crystal & symmetry & system & method & calculated band gap [eV] \\
\hline
YAlO$_{3}$ & R32 & -3% strain along [0001], no Poisson relaxation & HSE06@PBE & 5.9 \\
ScNiZn$_{2}$ & Fm$\bar{3}$m & with the lattice vectors of TiNiZn$_{2}$ & r2SCAN meta-GGA & 0.0 \\